HfSSe, 2D sheet, uniaxial strain of +3.2% parallel to the shortest primitive vector by r²SCAN => hole conductivity effective mass (directional harmonic mean) 0.218 m_0
Be2YN2Cl (space group P-6m2), +1.6% biaxial strain parallel to (0001), zero out-of-plane strain by PBEsol => average electron effective mass 1.07 m_0
K2ClBr (space group R-3m), -3% biaxial strain in the (0001) plane by MACE-MPA-0+D3(BJ) (machine-learned potential) => strain energy 4.783 meV atom⁻¹, average in-plane stress (tensile positive) -0.794 GPa
Sr2ZrHfO6 (space group P4/mmm) by RPBE (remark: doubtful: it includes the strain energy of another functional's geometry) => E_form -3.10 eV/atom
α-NaAlO2 (space group R-3m), -0.5% uniaxial strain along [1-100] by PBEsol => average electron effective mass 0.39 m_0
ZrSi5C6 (space group P31m) by WC => hole conductivity effective mass (directional harmonic mean) 1.091 m_0
Sr2MgWO6 (space group Fm-3m), +3.6% biaxial strain in the (001) plane by HSE06@PBE => calculated minimum vertical band gap 4.568 eV; vs lab value: unstrained Sr2MgWO6 (I4/m): optical gap = 3.6 eV (onset of absorption, approximate)
Mn2Ni4HgGe (space group R-3m) by LDA => electronic density of states near the Fermi level (within about 0.2 eV) 0.655 states/eV per atom, spin polarization near the Fermi level -18.46 %, largest local magnetic moment (spin contribution) 3.107 μ_B
1T-TiTe2 (space group P-3m1), +3% biaxial strain in the (0001) plane, other dimensions held by PBE+D3(BJ) => min. optical phonon freq. at Γ (imag. as negative) 98.65 cm-1
MgNiO2 (space group R-3m) by HSE03 => total magnetic moment per atom 0.50 μ_B/atom
Cs2LiGaH4F2 (space group C2/m), uniaxial strain ∥ [001]: -1% by PBEsol (remark: without LO-TO splitting) => highest optical phonon frequency at Γ 1496 cm-1
indium (space group I41/amd) by vdW-DF-cx (remark: without LO-TO splitting) => highest optical phonon frequency at Γ 118 cm-1